Simulation summary

We ran DFT (r2SCAN) on a neutral S vacancy (next to 4 Mo) in Mo6SbS8 in R-3 (30-atom cell) and found that its average DOS within approximately ±0.4 eV of the Fermi level is 0.422 states/eV per atom.
We ran PBE+D3(BJ) on a neutral Ga vacancy in Au4Al5Ga3 in P-43m (24-atom cell) and found that its average DOS within approximately ±0.4 eV of the Fermi level is 0.351 states/eV per atom.
When a neutral Te antisite on the Se site (site 3 of 3) in trigonal Hf4Se3Te5 in P3m1, no. 156 (calculated in a cell of 36 atoms) is calculated with PBE+D3(BJ), the average DOS within approximately ±0.4 eV of the Fermi level is 0.251 states/eV per atom.
When orthorhombic Ta3CN2 in Amm2, no. 38 is calculated with DFT (PBEsol), the average DOS within approximately ±0.4 eV of the Fermi level is 0.252 states/eV per atom.
We ran DFT (PBEsol) on Nb substituting for Mo (site 1 of 3) in TiMoN2 in P-6 (11.1% Nb) and found that its average DOS within approximately ±0.4 eV of the Fermi level is 0.197 states/eV per atom.
We ran DFT (PBE) on a neutral Ge-on-Pt antisite in PtPd3Ge4 in Pm (32-atom cell) and found that its average DOS within approximately ±0.4 eV of the Fermi level is 0.344 states/eV per atom.
When a neutral W antisite on the Ir site in orthorhombic NbWIr2O8 in Cmmm, no. 65 (calculated in a cell of 24 atoms) is calculated with optB88-vdW (remark: doubtful), the average DOS within approximately ±0.4 eV of the Fermi level is 0.367 states/eV per atom.
When MoReS2Te2 in Imm2 is calculated with rev-vdW-DF2, the average DOS within approximately ±0.4 eV of the Fermi level is 0.412 states/eV per atom.